Crystal  Space group  expt.  Functional  Formation energy [eV atom⁻¹]
SnBi  I-4m2  -  r2SCAN+rVV10  0.1
gamma-In₂Se₃  -  In2Se3 (phase not stated): formation enthalpy = -82.2 kcal/mol (298 K, combustion calorimetry)  r2SCANh  -0.7
ZnGa₂Ge₃Te₂  C2  -  r2SCAN  -0.1
Mg₃In₂S₆ (magnesium indium sulfide)  R3  -  r2SCAN+rVV10  -1.2
Mg6Ge2Si  Immm  -  r2SCAN+rVV10  -0.3
BeCdSi₂Sb₄  I4̄  -  HSE06  0.0
Hf2NbC3  P-3m1  -  r2SCAN  -1.0
YScO₃ (yttrium scandium oxide)  Ibca  -  r2SCAN  -3.8
SrCoRuO₅ (strontium cobalt ruthenium oxide)  C2/c  -  r2SCAN+U  -1.7
BaCu₂GeS₄  P3₁21  -  r2SCAN+rVV10  -1.0
intermetallic CaRhBi₂  P4/nmm  -  r2SCAN+rVV10  -0.6
In₂AlP₃ (indium aluminum phosphide)  Imm2  -  HSE06  -0.5